Calculated properties

Calculations on triclinic C20H34N2NiO4P2S4 (space group P-1) with r2SCAN+rVV10 yield an average volume per atom of 10.0 Å³ per atom.

Calculations on monoclinic PtMnSe4 (space group P2/m) with r2SCAN+rVV10 yield a calculated band-gap energy of 0.00 eV.

With r2SCAN+rVV10 shifted to the HSE06 gap, we obtain for trigonal Fr3HI2 (space group P-3m1) an absorption threshold for vertical transitions at α = 1 μm⁻¹ of 3.93 eV, a calculated blueshift of the absorption onset from the bandgap of 0.29 eV, an absorption threshold for vertical transitions at α = 10 μm⁻¹ of 4.34 eV, a direct contribution to the absorption coefficient at 589 nm of 0.00 per μm and an ideal solar cell efficiency for a 0.5 μm thick absorber with direct absorption only of 0.1 %.

Calculations on orthorhombic In5Y (space group Cmmm) with r²SCAN yield an Y-site V_zz of 0.19 ×10²¹ V/m² and a quadrupole asymmetry parameter for yttrium of 0.57.